| crystal | method | remark | activation enthalpy of diffusion, including any defect formation enthalpy [eV] |
|---|---|---|---|
| Ru migration in bulk fcc Rh | RPBE | the same calculation in r2SCAN missed its lab check; not relaxed in its magnetic state | 3.76 |